First-principles data

With r²SCAN+rVV10, we obtain for Ni2AsTe2 in P6_3/mmc, no. 194 a smallest nickel–nickel separation d_min of 2.46 Å, a distance between the nearest nickel and arsenic atoms of 2.48 Å and a distance between the nearest nickel and tellurium atoms of 2.52 Å.